Calculated properties

According to r2SCAN + spin-orbit coupling, Co2PdRhSe6 [R3] has a magnetocrystalline anisotropy energy per unit volume of 0.61 MJ/m³ and an anisotropy energy E_ani of 0.35 meV per magnetic atom.
At the r2SCAN + spin-orbit coupling level, CrFeB2 [Amm2] shows a Cr orbital moment for magnetization along the b axis of 0.009 Bohr magnetons, a Fe orbital moment for magnetization along the b axis of 0.036 Bohr magnetons, a chromium orbital moment m_orb for S ∥ a of 0.010 Bohr magnetons and an iron orbital moment m_orb for S ∥ a of 0.029 Bohr magnetons.